Computed values

When the FeMoSi<sub>2</sub> (001) surface (space group P2<sub>1</sub>) (14.0 Å slab) is calculated with PBE (remark: doubtful), the workfunction is 3.60 eV.
When the PtNiSi<sub>2</sub> (010) surface (space group Pmc2<sub>1</sub>) (22.9 Å slab) is calculated with SevenNet-0 (machine-learned potential), the surface energy γ is 1.62 J/m^2.
We ran LDA on a sheet of Sc2Sb2SeS3Te2 (remark: doubtful) and found that its valence band maximum below the vacuum level is 6.37 eV.
We ran rev-vdW-DF2 on the (10-10) surface of Ta5NbN6 (space group P-62m) (9.0 Å film) and found that its mean density of states in a window of roughly ±0.2 eV centred on E<sub>F</sub> is 0.358 states/eV per atom.